Calculated properties

hybrid DFT (HSE06) run on Ba16HgPt7O24 (Cmmm) finished: formation energy per atom = -2.0 eV per atom
DFT (r2SCAN) run on tetragonal Ni5PdAl2 (P4/mmm, no. 123) finished: formation energy per atom = -0.4 eV per atom
hybrid DFT (HSE06) run on trigonal Hf2GeSeS4 (P3m1, no. 156) finished: formation energy per atom = -1.4 eV per atom
DFT (r2SCAN) run on rhombohedral Cu5S3 (R-3m, no. 166), ISPIN = 1 finished: formation energy per atom = -0.2 eV per atom
r2SCAN+rVV10 run on cubic barium carbodiimide (Pa-3, no. 205) finished: formation energy per atom = -1.0 eV per atom [experiment: BaCN2 (phase not stated): formation enthalpy -63.6 kcal/mol (298 K)]
r2SCAN+U run on triclinic NaCa3CeV3O13 (P-1, no. 2) finished: formation energy per atom = -3.0 eV per atom
DFT (r2SCAN) run on monoclinic ordered Mg1.25Cd0.75HfO4 (C2, no. 5) finished: formation energy per atom = -2.9 eV per atom
HSE06+D3 run on hexagonal WB2S4 (P-6m2, no. 187) finished: formation energy per atom = -0.7 eV per atom
hybrid DFT (HSE06) run on tetragonal Ba4PdSe5 (I4/m, no. 87) finished: formation energy per atom = -1.7 eV per atom
r2SCAN+rVV10 run on NaCaAlH2F4 (P321) finished: formation energy per atom = -2.7 eV per atom
r2SCAN+rVV10 run on monoclinic aluminium metaborate (P2_1/c, no. 14) finished: formation energy per atom = -2.7 eV per atom
r2SCAN+rVV10 run on Cs3Li2Te2 (I4/mmm) finished: formation energy per atom = -1.0 eV per atom
DFT (r2SCAN) run on cubic Th8Au9In7 (F-43m, no. 216) finished: formation energy per atom = -0.7 eV per atom
r2SCAN+U run on tetragonal PtTiCl6 (I4_122, no. 98) finished: formation energy per atom = -1.2 eV per atom
DFT (r2SCAN) run on triclinic Bi3AsO6 (P-1, no. 2) finished: formation energy per atom = -1.3 eV per atom
DFT (r2SCAN) run on CaW3N6 (P63/mcm) finished: formation energy per atom = -0.4 eV per atom